Simulation summary

Compound & Space group & Theory & Result \\
\hline
Mn5Sb2O12 & #148 & DFT (r2SCAN) & maximum on-site magnetic moment 4.05 Bohr magnetons; saturation magnetization 0.00 T; energy change from FM to the most stable non-FM ordering -26 meV per magnetic atom \\
Mn4Bi3Sb & #187 & DFT (r2SCAN) & ρ 8.49 g/cm^3; formation energy with respect to competing phases 3 meV atom⁻¹; cohesive energy 2.88 eV atom⁻¹; DOS at the Fermi level 0.38 per eV per atom \\